Ag₃Sb₃O₁₄P₂ (No. 14) by r2SCAN meta-GGA => average volume of silver atoms by Bader partitioning 18.2 Å^3, average volume of antimony atoms by Bader partitioning 8.8 Å^3, average volume of phosphorus atoms by Bader partitioning 2.8 Å^3, average volume of oxygen atoms by Bader partitioning 13.4 Å^3
Ga₂MgGeN₄ (No. 121) by r²SCAN shifted to the HSE06 gap => energy at which direct absorption first reaches 1 per micrometre 3.48 eV, calculated E_onset − Eg 0.05 eV, energy at which direct absorption first reaches 10 per micrometre 4.35 eV, linear absorption coefficient (direct transitions, 589 nm) 0.00 per μm, ideal solar conversion efficiency of a 0.5 micron thick PV cell without phonon-assisted absorption 1.4 %